First-principles data

- zinc-blende ZnS (F-43m), Be migration by the interstitial mechanism, path: the lowest for long-range travel, charge +2: DFT-r2SCAN (remark: not checked against measurements) energy barrier to migration with the cell volume changed hydrostatically by -1.5% 1.304 eV, energy barrier to migration with the cell volume changed hydrostatically by +1.5% 1.286 eV, activation energy for migration in the most favorable orientation, (001) biaxial strain of -2% 1.267 eV, activation energy for migration in the most favorable orientation, (001) biaxial strain of +2% 1.257 eV, minimum hopping barrier among orientations at ε = -1% under uniaxial stress σ ∥ [110] 1.277 eV, minimum hopping barrier among orientations at ε = +1% under uniaxial stress σ ∥ [110] 1.268 eV